Calculated properties

With optB88-vdW//r2SCAN+rVV10, we obtain for the reaction HfCp2Cl2 → Hf(C5H5)Cl2* + C5H5* (HfCp2Cl2 = dichlorobis(cyclopentadienyl)hafnium) on bare cubic TaN(100), distorted (1.54 nm² cell) (remark: not checked against measurements; a structure isn't fully relaxed; its electronic state is in doubt; the ideal slab's distortion is peculiar to this cell) a reaction energy (from the separated reactants to the adsorbed products, with the surface annealed) of -2.72 eV.
With transition-state theory on HSE06-D3(BJ)//r2SCAN+rVV10, we obtain for MoO2Cl2 adsorbed on a full inhibitor layer of aniline (bound by aniline + OH* → C6H6N* + H2O; 3.3 per nm²) on (0001)-oriented hexagonal La₂O₃ with a hydroxyl-terminated surface carrying 10.0 OH sites per nm² (1.20 nm² cell, gas at 10 Pa) (remark: not checked against measurements; the slab has a lower form; the surface has many forms, and lower ones may exist; with estimated vibrations) a log10 of the equilibrium fractional coverage by the intact molecule, ignoring reactions (400 °C) of -6.7.
With transition-state theory on ωB97M-V//r2SCAN+rVV10, we obtain for the reaction O-H* + SiCl4 → O-SiCl3* + HCl on amorphous HfO₂ with 6.7 OH per 100 Å² of surface (1.19 nm² cell, gas at 10 Pa) (remark: not checked against measurements; one patch of a glass that a learned potential made) a Arrhenius activation energy of desorption of the gaseous product (250 °C) of 0.21 eV and a log10 of the rate constant of desorption of the gaseous product in s⁻¹ (250 °C) of 12.9.
Calculations on WCl5 adsorbed on a full inhibitor layer of butanethiol (bound by BuSH → C4H9S* + ½ H2; 6.1 per nm²) on bare W(110) (1.48 nm² cell) with r2SCAN+rVV10 (remark: the adsorbed precursor is ionized, so this holds only at about one per cell) yield a shortest distance from the molecule's Cl to an inhibitor's H of 2.80 Å, a height of the precursor's W above the undisturbed layer's top heavy atom of 3.5 Å and a net Bader charge of the adsorbed molecule of -0.54 e.
Calculations on bis(cyclopentadienyl)ruthenium adsorbed on hydrogen-terminated silicon (110) surface with one H atom on each topmost Si (1.25 nm² cell, gas at 10 Pa) with transition-state theory on r2SCAN+rVV10 (remark: not checked against measurements) yield a log10 of the equilibrium fractional coverage by the intact molecule, ignoring reactions (250 °C) of -8.8.
Calculations on the reaction Ru(acac)2(CO)2 → Ru(acac)2(CO)* + CO (Ru(acac)2(CO)2 = bis(acetylacetonato)dicarbonylruthenium) on amorphous Al₂O₃ with 7.2 OH per 100 Å² of surface (2.22 nm² cell) with ωB97M-V//r2SCAN+rVV10 (remark: r2SCAN+rVV10 missed its lab check on barriers; a higher saddle may lie on the way; an unconfirmed saddle; one patch of a glass that a learned potential made; the slab has a lower form) yield an activation barrier (from the adsorbed state) of 1.51 eV and a transition-state energy (relative to the separated reactants) of -0.05 eV.
With optB88-vdW//r2SCAN+rVV10, we obtain for the reaction Ge-H* + Si2H6 → Ge-SiH3* + SiH4 on Ge(100)-(2×1) with two H per dimer, one on each dimer atom (1.28 nm² cell) (remark: not checked against measurements; other bonds change too) a reaction energy (from the separated reactants to the adsorbed products) of -0.70 eV, a reaction energy (from the separated reactants to the separated products) of -0.50 eV and a desorption energy of the gaseous product of 0.20 eV.
Calculations on the reaction Ru(CO)3(dmbd·H)* + H2 → RuH(CO)3* + dmbd·H2 on amorphous WO3 with 4.1 OH per nm² (a model of tungsten's native oxide), carrying the product of O-H* + Ru(dmbd)(CO)3 → O-Ru(CO)3(dmbd·H)* (1.46 nm² cell) with HSE06-D3(BJ)//r2SCAN+rVV10 (remark: not checked against measurements; a higher saddle may lie on the way; one patch of a glass that a learned potential made) yield an activation barrier (from the adsorbed state) of 0.96 eV and a transition-state energy (relative to the separated reactants) of 0.81 eV.
Calculations on the reaction Hf(NMe2)4 → C8H23HfN4* + H* (by C-H scission; Hf(NMe2)4 = tetrakis(dimethylamido)hafnium) at a full inhibitor layer of butylphosphonic acid (bound by BuPO3H2 → PC4H10O3* + ½ H2; 5.4 per nm²), less one molecule per cell, on clean (0001) facet of Co (1.47 nm² cell) with optB88-vdW//r2SCAN+rVV10 (remark: not checked against measurements; from a constrained structure, not a true saddle) yield a transition-state energy (relative to the separated reactants) of 3.40 eV and an activation barrier (from the adsorbed state) of 4.36 eV.
With transition-state theory on rev-vdW-DF2//r2SCAN+rVV10, we obtain for H2 adsorbed on β-Si3N4(0001) with 6.0 OH and 6.0 NH per nm², carrying the product of O-H* + Ru(PhEt)(Et-chd) → O-Ru(PhEt)(Et-chd·H)* (1.50 nm² cell) (remark: not checked against measurements; the slab has a lower form) a log10 of the rate constant of molecular desorption in s⁻¹ (150 °C) of 12.8, a log10 of the rate constant of molecular desorption in s⁻¹ (250 °C) of 12.8, a log10 of the rate constant of molecular desorption in s⁻¹ (350 °C) of 12.8 and a log10 of the rate constant of molecular desorption in s⁻¹ (450 °C) of 12.7.
With optB88-vdW//r2SCAN+rVV10, we obtain for the reaction InCp → C5H4In* + H* (by C-H scission; InCp = (cyclopentadienyl)indium) at a full inhibitor layer of (dimethylamino)trimethylsilane (bound by SiMe3(NMe2) → SiC5H14N* + ½ H2; 2.0 per nm²) on clean (110) facet of Mo (1.54 nm² cell) (remark: not checked against measurements; a higher saddle may lie on the way; the inhibitors move aside, over an unknown barrier; the top may be a constrained point on the way into the layer) a transition-state energy (relative to the separated reactants) of 0.00 eV and a shift of the transition-state energy by the inhibitor (inhibited less uninhibited surface, each at its best site) of 1.82 eV.
Calculations on the reaction O-[C3H9Si]* + Si(OH)(OtBu)3 → O-Si(OtBu)3* + [C3H9Si]OH (Si(OH)(OtBu)3 = tris(tert-butoxy)(hydroxy)silane) at a full inhibitor layer of (dimethylamino)trimethylsilane (bound by SiMe3(NMe2) + H* → SiC3H9* + C2H7N; 0.7 per nm²) on SiOCH model surface of methylated a-SiO₂ (2.8 Si-CH₃/nm², 1.4 OH/nm²) (1.45 nm² cell, gas at 10 Pa) with transition-state theory on HSE06-D3(BJ)//r2SCAN+rVV10 (remark: not checked against measurements; a higher saddle may lie on the way; from a constrained structure, not a true saddle; one patch of a glass that a learned potential made; the slab may have a lower form; with estimated vibrations) yield a log10 of the net rate per site in s⁻¹, ignoring competing reactions (150 °C) of -33.2, a log10 of the net rate per site in s⁻¹, ignoring competing reactions (250 °C) of -27.6 and a log10 of the net rate per site in s⁻¹, ignoring competing reactions (350 °C) of -23.7.
With optB88-vdW//r2SCAN+rVV10, we obtain for the reaction Hf(NMe2)4 → Hf(NMe2)3* + NMe2* (Hf(NMe2)4 = tetrakis(dimethylamido)hafnium) at a full inhibitor layer of octylphosphonic acid (bound by OctPO3H2 → PC8H18O3* + ½ H2; 5.4 per nm²), less one molecule per cell, on clean (111) facet of Cu (1.48 nm² cell) (remark: not checked against measurements; a surface atom is drawn up, over an unknown barrier; from a constrained structure, not a true saddle; its electronic state is in doubt; the inhibitors move aside, over an unknown barrier; the reference layer relaxed to a lower form) a transition-state energy (relative to the separated reactants) of 3.93 eV and an activation barrier (from the adsorbed state) of 4.64 eV.
With transition-state theory on r2SCAN+rVV10, we obtain for bis(ethylcyclopentadienyl)ruthenium adsorbed on a full inhibitor layer of (dimethylamino)trimethylsilane (bound by SiMe3(NMe2) → SiC5H14N* + ½ H2; 2.0 per nm²), less one molecule per cell, on bare tetragonal W₂N(001) (β-Mo₂N structure type) (1.46 nm² cell) (remark: not checked against measurements; its electronic state is in doubt; the slab has a lower form; with estimated vibrations) a Arrhenius activation energy of molecular desorption (250 °C) of 1.36 eV, a log10 of the prefactor of molecular desorption in s⁻¹ (250 °C) of 19.6, a log10 of the rate constant of molecular desorption in s⁻¹ (150 °C) of 3.3, a log10 of the rate constant of molecular desorption in s⁻¹ (250 °C) of 6.5 and a log10 of the rate constant of molecular desorption in s⁻¹ (350 °C) of 8.6.
Calculations on the reaction O-H* + MoF6 → O-MoF5* + HF on GaN(0001) with 3/4 ML OH and 1/4 ML H₂O on the top-layer Ga atoms (1.05 nm² cell) with optB88-vdW//r2SCAN+rVV10 (remark: r2SCAN+rVV10 missed its lab check on barriers; a higher saddle may lie on the way; includes a surface proton's move; the polar slab has an unscreened field; the slab has a lower form) yield an activation barrier (from the adsorbed state) of 0.53 eV.
Calculations on the reaction O-[C3H9Si]* + Hf(NMe2)4 → O-Hf(NMe2)3* + [C3H9Si]NMe2 (Hf(NMe2)4 = tetrakis(dimethylamido)hafnium) at a full inhibitor layer of (dimethylamino)trimethylsilane (bound by SiMe3(NMe2) + H* → SiC3H9* + C2H7N; 2.5 per nm²), less one molecule per cell, on amorphous Si2N2O with 1.7 NH2, 3.4 OH and 3.4 NH per nm² (1.18 nm² cell, gas at 10 Pa) with transition-state theory on HSE06-D3(BJ)//r2SCAN+rVV10 (remark: not checked against measurements; from a constrained structure, not a true saddle; its edge-sharing tetrahedra may be unusually reactive; one patch of a glass that a learned potential made; the slab has a lower form; with estimated vibrations) yield a log10 of the rate constant of the reaction from the adsorbed state in s⁻¹ (250 °C) of -16.7.
With transition-state theory on r2SCAN+rVV10, we obtain for the reaction [C4H7O2]* + Ru(tmm)(CO)3 → [C4H7O2]Ru(tmm)(CO)2* + CO (Ru(tmm)(CO)3 = tricarbonyl(trimethylenemethane)ruthenium) at a full inhibitor layer of butanoic acid (bound by nPrCOOH → C4H7O2* + ½ H2; 6.3 per nm²), less one molecule per cell, on bare Ru(0001) (1.57 nm² cell, gas at 10 Pa) (remark: not checked against measurements; from a constrained structure, not a true saddle; with estimated vibrations) a log10 of the prefactor of the reaction from the adsorbed state in s⁻¹ (250 °C) of 12.5 and a log10 of the rate constant of the reaction from the adsorbed state in s⁻¹ (250 °C) of -38.3.
With transition-state theory on optB88-vdW//r2SCAN+rVV10, we obtain for the reaction Mo(CO)6 → Mo(CO)5* + CO* at a full inhibitor layer of 3-hexyne (bound by hexyne → C6H9* + ½ H2; 2.8 per nm²) on pristine TiN(100) (1.78 nm² cell, gas at 10 Pa) (remark: not checked against measurements; from a constrained structure, not a true saddle; its electronic state is in doubt; with estimated vibrations) a Arrhenius activation energy of the reaction from the adsorbed state (250 °C) of 1.22 eV, a log10 of the rate constant of the reaction from the adsorbed state in s⁻¹ (250 °C) of -1.1, a log10 of the reverse rate constant in s⁻¹ (250 °C) of 8.0 and a log10 of the forward rate per site in s⁻¹, ignoring the reverse reaction (250 °C) of -8.4.
Calculations on the reaction MoO2Cl2 → MoOCl2* + O* at a full inhibitor layer of aniline (bound by aniline → C6H6N* + ½ H2; 4.3 per nm²) on pristine NiAl(110) (0.92 nm² cell, gas at 10 Pa) with transition-state theory on r2SCAN+rVV10 (remark: not checked against measurements; from a constrained structure, not a true saddle; the inhibitors move aside, over an unknown barrier; the top may be a constrained point on the way into the layer; with estimated vibrations) yield a log10 of the net rate per site in s⁻¹, ignoring competing reactions (250 °C) of -8.5, a log10 of the net rate per site in s⁻¹, ignoring competing reactions (400 °C) of -6.7 and a log10 of the net rate per site in s⁻¹, ignoring competing reactions (550 °C) of -5.5.
Calculations on bis(ethylcyclopentadienyl)ruthenium adsorbed on clean (110) facet of Ta (1.23 nm² cell) with transition-state theory on optB88-vdW//r2SCAN+rVV10 (remark: not checked against measurements; the adsorbed molecule has a nearly broken bond) yield a Arrhenius activation energy of molecular desorption (250 °C) of 3.90 eV, a log10 of the rate constant of molecular desorption in s⁻¹ (150 °C) of -27.7, a log10 of the rate constant of molecular desorption in s⁻¹ (250 °C) of -18.8, a log10 of the rate constant of molecular desorption in s⁻¹ (350 °C) of -12.8 and a log10 of the rate constant of molecular desorption in s⁻¹ (450 °C) of -8.5.
With HSE06-D3(BJ)//r2SCAN+rVV10, we obtain for the reaction Ru(acac)2(CO)2 → Ru(acac)(CO)2* + acac* (Ru(acac)2(CO)2 = bis(acetylacetonato)dicarbonylruthenium) on amorphous TiO₂ with 4.1 OH per 100 Å² of surface (1.46 nm² cell) (remark: not checked against measurements; one patch of a glass that a learned potential made) a reaction energy (from the separated reactants to the adsorbed products, with the surface annealed) of -1.15 eV.
Calculations on the reaction C4H7O* → C3H7* + CO* at a full inhibitor layer of butanal (bound by butanal → C4H7O* + H*; 3.8 per nm²) on clean C54-TiSi₂(001) (1.57 nm² cell) with transition-state theory on rev-vdW-DF2//r2SCAN+rVV10 (remark: r2SCAN+rVV10 missed its lab check on layers' densities and losses; the products may lie far above their lowest places; the slab has a lower form; with estimated vibrations) yield a log10 of the reverse rate constant in s⁻¹ (250 °C) of 10.8.
Calculations on the reaction Cl* + PH2(tBu) → PH(tBu)* + HCl (PH2(tBu) = (tert-butyl)phosphine) on Cl-covered Si₀.₅Ge₀.₅(100)-(2×1) in which both atoms of every dimer carry one Cl each (1.22 nm² cell, gas at 10 Pa) with transition-state theory on HSE06-D3(BJ)//r2SCAN+rVV10 (remark: r2SCAN+rVV10 missed its lab check on sticking probabilities; a lower, reacted state exists; one random arrangement of the alloy) yield a log10 of the net rate per site in s⁻¹, ignoring competing reactions (150 °C) of -4.3, a log10 of the net rate per site in s⁻¹, ignoring competing reactions (250 °C) of -3.5, a log10 of the net rate per site in s⁻¹, ignoring competing reactions (350 °C) of -2.9 and a log10 of the net rate per site in s⁻¹, ignoring competing reactions (450 °C) of -2.5.
With r2SCAN+rVV10, we obtain for the reaction MoO2Br* + H2 → MoHO2* + HBr on disordered RuO2 layer on Ru(0001), with 3.8 OH per nm² (a model of ruthenium's native oxide), carrying the product of O-H* + MoO2Br2 → O-MoO2Br* + HBr (1.57 nm² cell) (remark: one patch of a glass that a learned potential made) a Bader charge of the reacting Mo atom at the transition state of 2.55 e and a Bader charge of the reacting Br atom at the transition state of -0.46 e.
With r2SCAN+rVV10, we obtain for the reaction O-[C3H9Si]* + Hf(NMe2)4 → O-Hf(NMe2)3* + [C3H9Si]NMe2 (Hf(NMe2)4 = tetrakis(dimethylamido)hafnium) at a full inhibitor layer of (dimethylamino)trimethylsilane (bound by SiMe3(NMe2) + H* → SiC3H9* + C2H7N; 2.8 per nm²), less one molecule per cell, on OH-terminated wurtzite ZnO(0001) with a bridging hydroxyl density of 5.6 nm⁻² (1.44 nm² cell) (remark: not checked against measurements; an unconfirmed saddle; the polar slab has an unscreened field) a transition-state energy (relative to the separated reactants) of -0.47 eV and an activation barrier (from the adsorbed state) of 1.47 eV.
Calculations on the reaction O-[C3H9Si]* + MoCl5 → O-MoCl4* + [C3H9Si]Cl at a full inhibitor layer of (dimethylamino)trimethylsilane (bound by SiMe3(NMe2) + H* → SiC3H9* + C2H7N; 3.9 per nm²) on amorphous Ta2O5 with 4.7 OH per nm² (1.27 nm² cell, gas at 10 Pa) with transition-state theory on HSE06-D3(BJ)//r2SCAN+rVV10 (remark: not checked against measurements; a higher saddle may lie on the way; an unconfirmed saddle; one patch of a glass that a learned potential made; other bonds change too; the slab has a lower form; with estimated vibrations) yield a log10 of the net rate per site in s⁻¹, ignoring competing reactions (550 °C) of -13.8.